{"compound": "NbZn2", "space_group": "Fd-3m", "system": "on the lattice of ZrZn2", "method": "DFT (r2SCAN)", "N(E) within ~0.2 eV of E_F [states/eV per atom]": 0.421}
{"compound": "BrC2IY2", "system": "isolated sheet, +2% uniaxial strain along a shortest lattice vector", "method": "DFT-PBEsol", "N(E) within ~0.2 eV of E_F [states/eV per atom]": 0.299}
{"compound": "ScTe2Tl", "space_group": "P4/mmm, tetragonal", "system": "on the lattice of TlGaTe2", "method": "DFT-PBEsol", "remark": "doubtful", "N(E) within ~0.2 eV of E_F [states/eV per atom]": 0.781, "Fermi velocity averaged over the Fermi surface [10⁵ m/s]": 4.016}
{"compound": "Cs4Ge3S3", "space_group": "Fmm2, orthorhombic", "system": "at 1.5 GPa", "method": "DFT (LDA)", "N(E) within ~0.2 eV of E_F [states/eV per atom]": 0.275}